Q: What does r2SCAN molecular dynamics give for one impact of a neutral 25 eV Ne atom on rearranged form of amorphous Si3N4 with F and NH (incident along the normal, on a line that passes 1.77 Å from H 0.7 Å above the top and 1.30 Å from N at the top, slab at 0 K, depths below the host's highest atom, negative above it) (remark: one trajectory, not a mean; a learned potential made the glass)?
A: The change in potential energy ΔU at t = 146.7 fs is 8.40 eV and the change in potential energy ΔU at t = 186.9 fs is 8.00 eV.

Q: What does G0W0@ωB97X-D3(BJ)//ωB97X-D3(BJ) give for gaseous MnH(CO)3 (name: tricarbonylhydridomanganese) (remark: not checked against measurements; a ground state's spin is unsure)?
A: The IE of occupied level 13, numbered from the top with degenerate levels merged is 18.9 eV, the IE of occupied level 14, numbered from the top with degenerate levels merged is 19.8 eV, the IE of occupied level 15, numbered from the top with degenerate levels merged is 34.7 eV and the IE of occupied level 16, numbered from the top with degenerate levels merged is 35.6 eV.

Q: What does TASK give for a V_N–F complex near the Al$_{2}$O$_{3}$/GaN(0001) interface (depth 6.2 Å in the GaN, N-polar (000-1) face against Al$_{2}$O$_{3}$, interface 2) (remark: one site in one model; the same calculation in HSE06 missed its lab check)?
A: The energy of the +2/0 transition level relative to the valence-band edge of GaN is 2.33 eV.

Task: estimate the r2SCAN on HSE06 geometries result for a N–Ga defect pair (N$_{Ge}$–Ga$_{Ge}$) in Ge (spin-1/2 defect with charge -1, symmetry close to C3v, in the experimental host lattice) (remark: the cell is far too small for this state; sensitive to the k-mesh).
Answer: integrated spin density summed over all Ga sites 0.02 electrons, integrated spin density summed over all Ge sites 0.91 electrons and integrated spin density summed over all N sites 0.07 electrons

Q: What does CCSD(T)//ωB97X-D3(BJ) give for the gas-phase dissociative electron attachment e⁻ + BCl2(NEt2) → BCl(NEt2)⁻ + Cl (remark: not checked against measurements)?
A: The thermodynamic threshold energy at 0 K is 4.51 eV.

Task: estimate the ωB97X-D3(BJ) result for the post-reaction complex for the gas-phase ligand metathesis HfH$_{2}$(CH$_{3}$O)$_{2}$ + SiH$_{4}$ → HfH$_{3}$(CH$_{3}$O) + SiH$_{3}$OCH$_{3}$ (spin multiplicity 1).
Answer: Hf–O distance (bond broken in the reaction) 2.22 Å, Mayer bond order of the reaction's scissile Hf–O bond 0.33, Si–H distance (bond broken in the reaction) 2.21 Å, Mayer bond order of the reaction's scissile Si–H bond 0.19, Hf-H internuclear distance for the bond formed in going from reactants to products 1.90 Å and Mayer bond order of the new Hf–H bond made by the reaction 0.75

Task: estimate the r2SCAN ΔSCF result for a Ga atom (with a share of the trapped electrons; neighbours O at 1.85, 1.87 and 1.94 Å; nearest metal Ga at 2.59 Å; 3.73 Å from the defect) at interstitial H (charge -1; as a hydroxyl; nearest metals Zn at 2.2 Å, Zn at 2.4 Å, Ga at 2.5 Å, Ga at 3.0 Å and Ga at 3.0 Å) in gallium zinc oxide (amorphous, 1 Ga per 1 Zn) (remark: not checked against measurements; a learned potential made the glass; metals trap two of the electrons; includes a lasting rearrangement of the glass; without the cell's charged background, about 0.2 eV higher per unit of positive charge).
Answer: Ga 2p core-level shift (CLS) from the mean Ga binding energy in the pristine film -0.32 eV

Q: What does PBEsol (partly with r2SCAN force constants) + T-matrix and Boltzmann transport give for a Pd-for-Mg substitution (Pd$_{Mg}$) in MgO (magnesium oxide) (1×10^20 uncharged defects per cm³, each with 2 unpaired electrons) (remark: the same calculation in r2SCAN missed its lab check; leaves out scattering by the defect's spin or reorientation)?
A: The lattice thermal conductivity at room temperature with a boundary scattering length of 20 nm is 17.3 W m-1 K-1, the lattice thermal conductivity at room temperature with a boundary scattering length of 100 nm is 26.3 W m-1 K-1 and the lattice thermal conductivity at room temperature with a boundary scattering length of 1000 nm is 33.8 W m-1 K-1.

Q: What does r2SCAN + harmonic transition-state theory give for a regular Ge-O bond near the interface of GeO$_{2}$ on Ge(001) (1.4 Å into the amorphous GeO2 from interface 1, total charge 0, reaction: Ge-O + H2 → Ge-H + H-O) (remark: one path at one site in one model; may include a change elsewhere in the stack; only H's modes are counted; no tunnelling; not checked against measurements)?
A: The k$_{H}$/k$_{D}$ for the forward reaction at 125 °C is 2.0, the k$_{H}$/k$_{D}$ for the forward reaction at 400 °C is 2.0, the H/D KIE for the reverse step at 125 °C is 4.5 and the H/D KIE for the reverse step at 400 °C is 2.7.

Q: What does TASK on r2SCAN geometries give for Zn-doped Si$_{3}$Ge (P-4m2, 6.25% of Ge sites substituted, 7.5×10²⁰ cm⁻³) (chemically ordered alloy, periodic neutral impurities, r2SCAN lattice of the undoped host, spin-orbit coupling neglected) (remark: not checked against measurements)?
A: The VBM energy of the doped crystal relative to the pristine VBM, after alignment at the host cores is 0.280 eV, the spectral weight P$_{Km}$(k) of the valence band edge state is 86 %, the Zn contribution to the valence band maximum is 7.0 %, the conduction-band shift ΔE$_{c}$ relative to the undoped crystal, aligned at the host cores is 0.110 eV, the fraction of spectral weight preserved at the conduction band edge is 96 % and the projection of the CBM state onto Zn is 1.7 %.

Task: estimate the RPBE//rev-vdW-DF2 result for CH$_{3}$CH$_{2}$OH on acac-precovered Ru(0001) (2.5 acac/nm²) (1.59 nm² cell, acac: acetylacetonate) (remark: the same calculation in rev-vdW-DF2 missed its lab check on clean surfaces).
Answer: E$_{ads}$ (negative if bound) 0.34 eV

Task: estimate the LDA on r2SCAN+rVV10 geometries result for a free-standing Hf$_{0.5}$Zr$_{0.5}$O$_{2}$ slab (parent phase: antipolar orthorhombic Pbca, orientation: (100), cation layers: 6) (10.0 x 5.2 x 5.1 Å reference cell for hkl, interleaved Hf and Zr planes, top and bottom surfaces each with 3 H$_{2}$O adsorbed per 27 Å² cell) (remark: not checked against measurements; some molecules are loosely bound and turn easily; sensitive to the arrangement of H).
Answer: absolute vacuum-level difference between the two surfaces 0.00 eV

Task: estimate the r2SCAN+rVV10 result for one S atom on free-standing monolayer h-BN with a four-atom hole (one N and its three neighbours) whose 6 rim atoms each carry one H (at its deepest site).
Answer: distance from the centre plane of the sheet 1.98 Å, Bader charge on S -0.26 e, μ_S (PAW sphere) 0.00 Bohr magnetons, distance from the guest S to the nearest N atom in the sheet 1.84 Å, max. atomic displacement (sheet) 0.54 Å and total magnetic moment μ$_{tot}$ (spin contribution) 0.00 Bohr magnetons

Q: What does rev-vdW-DF2 give for subsurface interstitial H under the Al-terminated θ-CuAl2(001) surface (1.4 H atoms/nm², most stable site 2.15 to 5 Å deep)?
A: The height h of H above the top atoms of the bare surface is -5.17 Å, the shortest d(H–Al) is 1.68 Å and the Bader charge on H is -0.92 e.

Q: What does RPBE on rescaled r2SCAN geometries give for a self-supporting film (orientation (001), thickness 0.71 nm) of Os$_{2}$Al$_{3}$ intermetallic [I4/mmm] (slab of 5 atomic layers cleaved to leave Al 1.26 Å above the underlying Os plane on each face) (remark: not checked against measurements)?
A: The E − E$_{bulk}$ per atom at 0 K is 0.368 eV atom⁻¹ and the energy relative to bulk, normalised to the nominal surface area (T = 0 K) is 1.49 J m⁻².

Q: What does r2SCAN molecular dynamics give for the B primary knock-on atom (PKA) in BN (hexagonal BN structure, atom with 3 N neighbours, 192 atoms at 0 K, lattice from r2SCAN+rVV10, recoil direction [0.37 -1 0.63 0.62] (58° from a bond), passing 0.6 Å from the N atom 4.1 Å along the path) (remark: not checked against measurements; from the kinematics of one head-on collision with a free atom)?
A: The minimum hydrogen ion kinetic energy to reach the recoil threshold for any stable defect is 120 eV, the minimum helium ion kinetic energy to reach the recoil threshold for any stable defect is 47.4 eV, the minimum boron ion kinetic energy to reach the recoil threshold for any stable defect is 37.4 eV, the minimum fluorine ion kinetic energy to reach the recoil threshold for any stable defect is 40.5 eV, the minimum argon ion kinetic energy to reach the recoil threshold for any stable defect is 55.8 eV and the minimum arsenic ion kinetic energy to reach the recoil threshold for any stable defect is 84.9 eV.

Q: What does RPBE//r2SCAN+rVV10 give for the etch step *TiF + HF(g) → *TiF-F + H (on 1 O) (HF splitting its H-F bond) on fluorinated anatase TiO$_{2}$(001) with 4.7 terminal F per nm² (1.28 nm² surface cell) (remark: not checked against measurements; a higher saddle may lie on the way; the saddle covers only a later part of the step)?
A: The activation energy from the adsorbed state is 0.16 eV, the ΔE$_{TS}$ (relative to the separated reactants) is 0.36 eV and the effective barrier, defined as the largest rise from any state to a later state is 0.36 eV.

Q: What does PBE0-D3(BJ)//ωB97X-D3(BJ) give for the gas-phase protolysis MoHCp(CO)3 + HCOOH → MoH(HCOO)(CO)3 + CpH (remark: the same calculation in ωB97M-V missed its lab check on activation energies)?
A: The H(TS) − H(separated reactants) at 298 K on the singlet (S = 0) surface is 160.6 kJ/mol.

Task: estimate the hybrid DFT (HSE06) result for a Zn-for-Y substitution (Zn$_{Y}$) in C-type Y$_{2}$O$_{3}$ (charge -2, spin 1/2, on the Y site with 6 O at a mean 2.28 Å, about C1 symmetry, nucleus: O with 4 Y at 2.22 to 2.29 Å, 3.67 Å from the atom with the most spin) (remark: this charge is never the stable one).
Answer: isotropic hyperfine interaction with the oxygen-17 nucleus -16.8 MHz, anisotropic ¹⁷O hyperfine coupling constant b (A∥ = a + 2b) -3.80 MHz, ¹⁷O NQCC -0.90 MHz, quadrupole asymmetry parameter 0.75, net unpaired spin inside the atomic Voronoi polyhedron 0.057 electrons and local s-channel spin population (PAW-sphere projection) 0.002 electrons

Q: What does harmonic transition-state theory on RPBE//rev-vdW-DF2 give for MoO$_{2}$Cl(ads) → MoO$_{2}$(ads) + Cl(ads) on Mo$_{3}$Si(110) (Si termination, O precoverage 8.9 nm⁻²) (surface cell area 1.35 nm²) (remark: the surface itself rearranges; the layer rearranges into a higher form than its reference, and a lower one may exist; the layer has a lower arrangement that the search missed)?
A: The log10(k$_{f}$/s⁻¹) at 200 °C is 0.7, the log10(k$_{f}$/s⁻¹) at 300 °C is 2.7 and the log10(k$_{f}$/s⁻¹) at 400 °C is 4.1.

Task: estimate the ωB97M-V//r2SCAN+rVV10 result for the reaction O-W(NtBu)2(NMe2)* + H2O → O-W(NtBu)2(OH)* + HNMe2 (co-reactant's ligand exchange; following O-H* + W(NtBu)2(NMe2)2 → O-W(NtBu)2(NMe2)* + HNMe2; the grafted W is bonded to two O of the surface) on hydroxylated monoclinic HfO$_{2}$(-111) surface with terminal and bridging OH densities of 2.3 and 2.3 nm⁻², respectively (1.31 nm² surface cell) (remark: r2SCAN+rVV10 missed its lab check on barriers; a higher saddle may lie on the way; the barrier may be largely the molecule's release from another site).
Answer: activation energy from the adsorbed state 2.18 eV, energy of the transition state above the separated reactants 0.88 eV and reverse reaction barrier relative to the adsorbed product state 1.90 eV

Q: What does harmonic transition-state theory on optB88-vdW//rev-vdW-DF2 give for the surface reaction CH$_{3}$CH$_{2}$CHC(a) → CH$_{3}$CHCHC(a) + H(a) on the Si termination of hexagonal MoSi$_{2}$(10-11) (remark: the same calculation in rev-vdW-DF2 missed its lab check on barriers)?
A: The log10(k$_{f}$/s⁻¹) at 200 °C is 0.7, the log10(k$_{f}$/s⁻¹) at 300 °C is 2.9, the log10(k$_{f}$/s⁻¹) at 400 °C is 4.4 and the log10 k$_{b}$ (s⁻¹ per site, unit coverages) at 300 °C is 4.5.

Task: estimate the RPBE on r2SCAN geometries result for Sb diffusing by the vacancy mechanism in RuTi intermetallic [Pm-3m] (on the Ru sublattice, in a pair with one Ru vacancy) (remark: not checked against measurements; a structure wasn't relaxed in its final electronic state; an upper bound; activation energies built on it missed their lab check).
Answer: migration barrier in all three dimensions 3.97 eV and E$_{saddle}$,max (solute hops) − E$_{min}$ (solute–vacancy pair) 1.38 eV

Task: estimate the hybrid DFT (HSE06) result for interstitial B near the interface of SiO2 on Si3N4 (1.1 Å into the amorphous Si3N4 from interface 2, bonded to 1 N + 2 O at charge +3, bonded to 1 N + 1 O + 1 Si at charge -1) (remark: one site in one model; includes a wider rearrangement of the stack; not converged with the cell's size; this method missed its lab check).
Answer: defect effective U parameter centered on charge state 0 -1.82 eV